Simulation summary

Q: What does harmonic transition-state theory on optB88-vdW//rev-vdW-DF2 give for the CCHCHC* → CHCHC* + C* step on silicon-terminated C54-TiSi2(111) (remark: the same calculation in rev-vdW-DF2 missed its lab check on barriers; the surface itself rearranges; a much lower path may exist)?
A: The log10 kf(200 °C) in s⁻¹ is 1.4, the log10 kf(300 °C) in s⁻¹ is 3.5, the log10 kf(400 °C) in s⁻¹ is 4.9 and the log10 of the reverse rate constant in s⁻¹ at 300 °C, per site at unit coverages is 1.8.

Q: What does harmonic transition-state theory on rev-vdW-DF2 give for *CH3NH → *CH3N + *H on the Hf/N-terminated HfN(100) facet (remark: this method missed its lab check on barriers; the program warned about an electronic state)?
A: The log10 kf(200 °C) in s⁻¹ is -1.3, the log10 kf(300 °C) in s⁻¹ is 1.4, the log10 kf(400 °C) in s⁻¹ is 3.3 and the log10 of the reverse rate constant in s⁻¹ at 300 °C, per site at unit coverages is 2.7.

Task: estimate the harmonic transition-state theory on rev-vdW-DF2 result for the reaction AlH3(N(CH3)3)* → AlH2(N(CH3)3)* + H* on Mo(110) precovered with 5.3 Br per nm² (1.12 nm² cell) (remark: this method missed its lab check on clean surfaces' barriers; the layer rearranges into a higher form than its reference, and a lower one may exist; it may split as it lands; may be too fast, as any rise to the separated fragments isn't counted).
Answer: log10 kf(200 °C) in s⁻¹ 11.3, log10 kf(300 °C) in s⁻¹ 11.6 and log10 kf(400 °C) in s⁻¹ 11.9

Q: What does harmonic transition-state theory on RPBE//rev-vdW-DF2 give for the reaction CNH2* → CNH* + H* on Si-terminated hexagonal MoSi2(10-11) (remark: the barrier may be too low, as DFT didn't follow the whole path)?
A: The log10 kf(200 °C) in s⁻¹ is 1.4, the log10 kf(300 °C) in s⁻¹ is 3.3, the log10 kf(400 °C) in s⁻¹ is 4.7 and the log10 of the reverse rate constant in s⁻¹ at 300 °C, per site at unit coverages is 3.6.

Task: estimate the harmonic transition-state theory on RPBE//rev-vdW-DF2 result for the bond scission step c-[CH(SiH2)CHCHCHCH]* → c-[CH(SiH)CHCHCHCH]* + H* on the Sc/Si termination of ScSi(010) (lattice constants c < a < b) (remark: the program warned about an electronic state).
Answer: log10 kf(200 °C) in s⁻¹ 5.9, log10 kf(300 °C) in s⁻¹ 7.2, log10 kf(400 °C) in s⁻¹ 8.1 and log10 of the reverse rate constant in s⁻¹ at 300 °C, per site at unit coverages 7.5

Q: What does harmonic transition-state theory on optB88-vdW//rev-vdW-DF2 give for the reaction Ir(acac)3* → Ir(acac)2* + acac* on Ir(211) (acac: acetylacetonate) (remark: the same calculation in rev-vdW-DF2 missed its lab check on barriers; DFT didn't follow the whole path)?
A: The log10 kf(200 °C) in s⁻¹ is 1.3, the log10 kf(300 °C) in s⁻¹ is 3.4, the log10 kf(400 °C) in s⁻¹ is 4.9, the log10 of the reverse rate constant in s⁻¹ at 300 °C, per site at unit coverages is -24.4 and the log10 of the reactive uptake coefficient per gas-surface collision at T = 300 °C is 0.0.

Q: What does harmonic transition-state theory on RPBE//rev-vdW-DF2 give for the reaction Ru(chd)(CO)3* → Ru(CO)3* + chd* on Ru(0001) (chd: 1,3-cyclohexadiene) (remark: only an estimate, as no saddle converged)?
A: The log10 kf(200 °C) in s⁻¹ is -6.7, the log10 kf(300 °C) in s⁻¹ is -3.1, the log10 kf(400 °C) in s⁻¹ is -0.6, the log10 of the reverse rate constant in s⁻¹ at 300 °C, per site at unit coverages is -7.7 and the log10 of the reactive uptake coefficient per gas-surface collision at T = 300 °C is -13.3.

Q: What does harmonic transition-state theory on optB88-vdW//rev-vdW-DF2 give for the reaction NbCp(CO)3* → Nb(CO)3* + (Cp)* on Si-terminated NbSi2(10-12) (remark: the same calculation in rev-vdW-DF2 missed its lab check on barriers; the surface itself rearranges; the saddle has no imaginary mode on a rigid slab; the barrier may be too low, as DFT didn't follow the whole path; the barrier may be far too high, as the path may not begin at the reactant's lowest pose; DFT didn't follow the whole path)?
A: The log10 kf(200 °C) in s⁻¹ is -3.3, the log10 kf(300 °C) in s⁻¹ is -0.4 and the log10 kf(400 °C) in s⁻¹ is 1.6.

Q: What does harmonic transition-state theory on r2SCAN+rVV10//rev-vdW-DF2 give for Al(C2H5)3* dissociation to Al(C2H5)2* and C2H5* on the Al-terminated θ-CuAl2(001) surface at an acac precoverage of 1.1 nm⁻² (1.83 nm² cell, acac: acetylacetonate) (remark: the same calculation in rev-vdW-DF2 missed its lab check on clean surfaces' barriers; the surface itself rearranges; it may split as it lands; may be too fast, as any rise to the separated fragments isn't counted)?
A: The log10 kf(200 °C) in s⁻¹ is 9.2, the log10 kf(300 °C) in s⁻¹ is 9.8 and the log10 kf(400 °C) in s⁻¹ is 10.3.

Q: What does harmonic transition-state theory on RPBE//rev-vdW-DF2 give for the reaction Ti(N(CH3)2)2Cl2* + Al(CH3)3* → Ti(N(CH3)2)2Cl* + Al(CH3)3Cl* on Al-terminated Al3Ti(110) (remark: only an estimate, as no saddle converged)?
A: The base-10 logarithm of the per-site forward rate constant in s⁻¹ at 200 °C and unit coverages is 12.9, the base-10 logarithm of the per-site forward rate constant in s⁻¹ at 300 °C and unit coverages is 13.1, the base-10 logarithm of the per-site forward rate constant in s⁻¹ at 400 °C and unit coverages is 13.1 and the log10 of the reverse rate constant in s⁻¹ at 300 °C, per site at unit coverages is 9.5.

Task: estimate the harmonic transition-state theory on optB88-vdW//rev-vdW-DF2 result for Al–I scission in adsorbed Al(CH3CH(CH2)CH3)3I yielding surface-bound Al(CH3CH(CH2)CH3)3 and I fragments on Al-terminated γ-TiAl(110) (remark: the same calculation in rev-vdW-DF2 missed its lab check on barriers).
Answer: log10 kf(200 °C) in s⁻¹ 10.5, log10 kf(300 °C) in s⁻¹ 10.9, log10 kf(400 °C) in s⁻¹ 11.2 and log10 of the reverse rate constant in s⁻¹ at 300 °C, per site at unit coverages 13.1

Task: estimate the harmonic transition-state theory on rev-vdW-DF2 result for the reaction Zn(iPr-amd)* → Zn* + iPr-amd* on Co(0001) (iPr-amd: N,N'-diisopropylacetamidinate) (remark: this method missed its lab check on barriers).
Answer: log10 kf(200 °C) in s⁻¹ 8.2, log10 kf(300 °C) in s⁻¹ 8.8, log10 kf(400 °C) in s⁻¹ 9.3 and log10 of the reverse rate constant in s⁻¹ at 300 °C, per site at unit coverages 6.5

Task: estimate the harmonic transition-state theory on optB88-vdW//rev-vdW-DF2 result for the reaction SiClI* → SiI* + Cl* on Si-terminated ZrSi2(021) (axes c < a < b) (remark: the same calculation in rev-vdW-DF2 missed its lab check on barriers; the saddle is mainly another motion than the bond's breaking).
Answer: log10 kf(200 °C) in s⁻¹ 9.6, log10 kf(300 °C) in s⁻¹ 10.1, log10 kf(400 °C) in s⁻¹ 10.4 and log10 of the reverse rate constant in s⁻¹ at 300 °C, per site at unit coverages 3.4

Task: estimate the harmonic transition-state theory on RPBE//rev-vdW-DF2 result for the surface reaction CH3CH2OH(ads) + Cl(ads) → CH3CH2O(ads) + HCl(ads) on W(110) (remark: a lower path, on which other bonds change too, may exist).
Answer: base-10 logarithm of the per-site forward rate constant in s⁻¹ at 200 °C and unit coverages 2.1, base-10 logarithm of the per-site forward rate constant in s⁻¹ at 300 °C and unit coverages 4.2, base-10 logarithm of the per-site forward rate constant in s⁻¹ at 400 °C and unit coverages 5.7 and log10 of the reverse rate constant in s⁻¹ at 300 °C, per site at unit coverages 10.6

Q: What does harmonic transition-state theory on rev-vdW-DF2 give for the reaction TaF* + H* → Ta* + HF* on Si-terminated TaSi2(10-12) (remark: this method missed its lab check on barriers; only an estimate, as no saddle converged)?
A: The base-10 logarithm of the per-site forward rate constant in s⁻¹ at 200 °C and unit coverages is -14.6, the base-10 logarithm of the per-site forward rate constant in s⁻¹ at 300 °C and unit coverages is -9.4 and the base-10 logarithm of the per-site forward rate constant in s⁻¹ at 400 °C and unit coverages is -5.7.

Task: estimate the harmonic transition-state theory on rev-vdW-DF2 result for the reaction PH* → H* + P* on Al/Rh-terminated RhAl(110) (remark: this method missed its lab check on barriers).
Answer: log10 kf(200 °C) in s⁻¹ 11.2, log10 kf(300 °C) in s⁻¹ 11.6, log10 kf(400 °C) in s⁻¹ 11.9 and log10 of the reverse rate constant in s⁻¹ at 300 °C, per site at unit coverages 9.5

Task: estimate the harmonic transition-state theory on rev-vdW-DF2 result for CCN* ⟶ C2* + N* at the Ni-terminated (100) facet of δ-phase Ni2Si (lattice constants b < a < c) (remark: this method missed its lab check on barriers).
Answer: log10 kf(200 °C) in s⁻¹ -5.8, log10 kf(300 °C) in s⁻¹ -2.6, log10 kf(400 °C) in s⁻¹ -0.4 and log10 of the reverse rate constant in s⁻¹ at 300 °C, per site at unit coverages -1.5

Task: estimate the harmonic transition-state theory on rev-vdW-DF2 result for the reaction Rh(acac)(CO)2* → Rh(CH3C(O)CHC(CH2)O)(CO)2* + H* on Rh(111) precovered with 6.4 CH3 per nm² (1.57 nm² cell, acac: acetylacetonate) (remark: this method missed its lab check on clean surfaces' barriers; the barrier may be too high, as the path starts above the reactants' lowest state; may be too fast, as any rise to the separated fragments isn't counted).
Answer: log10 kf(200 °C) in s⁻¹ -0.3, log10 kf(300 °C) in s⁻¹ 1.8, log10 kf(400 °C) in s⁻¹ 3.3 and log₁₀ of the reaction probability per gas-surface collision at 300 °C, without blocking by the layer 0.0

Q: What does harmonic transition-state theory on r2SCAN+rVV10//rev-vdW-DF2 give for SiH3F(ads) → SiH3(ads) + F(ads) on Si-terminated Mo3Si(110) (remark: the same calculation in rev-vdW-DF2 missed its lab check on barriers)?
A: The log10 kf(200 °C) in s⁻¹ is 7.0, the log10 kf(300 °C) in s⁻¹ is 8.0, the log10 kf(400 °C) in s⁻¹ is 8.7, the log10 of the reverse rate constant in s⁻¹ at 300 °C, per site at unit coverages is 9.9 and the log10 of the reactive uptake coefficient per gas-surface collision at T = 300 °C is 0.0.

Task: estimate the harmonic transition-state theory on optB88-vdW//rev-vdW-DF2 result for *CH3C(CH)NCCH → *CH3C(C)NCCH + *H on the Co/Si-terminated CoSi(100) facet (remark: the same calculation in rev-vdW-DF2 missed its lab check on barriers).
Answer: log10 kf(200 °C) in s⁻¹ 0.2, log10 kf(300 °C) in s⁻¹ 2.5, log10 kf(400 °C) in s⁻¹ 4.1 and log10 of the reverse rate constant in s⁻¹ at 300 °C, per site at unit coverages 7.3

Task: estimate the harmonic transition-state theory on rev-vdW-DF2 result for the conversion of adsorbed Mo(NH2)F to adsorbed Mo(HF)(NH) on Mo/N-terminated β-Mo2N(001) (remark: this method missed its lab check on barriers).
Answer: log10 kf(200 °C) in s⁻¹ -10.5, log10 kf(300 °C) in s⁻¹ -6.0, log10 kf(400 °C) in s⁻¹ -2.9 and log10 of the reverse rate constant in s⁻¹ at 300 °C 9.8

Q: What does harmonic transition-state theory on r2SCAN+rVV10//rev-vdW-DF2 give for the elementary step cyclo[C(CH2CH3)(SiH2)CHCHCHCH]* → C5H4Et* + SiH2* on the NiSi(111) surface terminated by both nickel and silicon (remark: the same calculation in rev-vdW-DF2 missed its lab check on barriers; a lower path, on which other bonds change too, may exist)?
A: The log10 kf(200 °C) in s⁻¹ is 2.9, the log10 kf(300 °C) in s⁻¹ is 5.0, the log10 kf(400 °C) in s⁻¹ is 6.5 and the log10 of the reverse rate constant in s⁻¹ at 300 °C, per site at unit coverages is -3.3.

Task: estimate the harmonic transition-state theory on optB88-vdW//rev-vdW-DF2 result for the formation of Al(CH3CH(CH2)CH3)2* and F* from Al(CH3CH(CH2)CH3)2F* on the Al3Ta(110) slab terminated by Al atoms (remark: the same calculation in rev-vdW-DF2 missed its lab check on barriers).
Answer: log10 kf(200 °C) in s⁻¹ 7.0, log10 kf(300 °C) in s⁻¹ 8.3, log10 kf(400 °C) in s⁻¹ 9.1, log10 of the reverse rate constant in s⁻¹ at 300 °C, per site at unit coverages 13.1 and log10 of the reactive uptake coefficient per gas-surface collision at T = 300 °C 0.0

Task: estimate the harmonic transition-state theory on rev-vdW-DF2 result for I abstraction from SiI3OC(CH3)(CHC(CH3)(O))* by the Ru/Si-terminated CsCl-type RuSi(110) surface to give SiI2OC(CH3)(CHC(CH3)(O))* and I* (remark: this method missed its lab check on barriers; a lower, chelated state may have been missed; it probably has a faster way to split).
Answer: log10 kf(200 °C) in s⁻¹ 11.3, log10 kf(300 °C) in s⁻¹ 11.5 and log10 kf(400 °C) in s⁻¹ 11.7